Task: estimate the DFT (PBEsol) result for Ti2Rh (I4/mmm).
Answer: density of states N(E) averaged over approximately EF ± 0.2 eV 0.467 states/eV per atom, average vF 4.181 10⁵ m/s, isotropic shear modulus μ (Hill approximation) 91.18 GPa, Young's modulus (Voigt–Reuss–Hill average) 233.4 GPa, elastic tensor component C11 303.4 GPa and elastic tensor component C12 118.9 GPa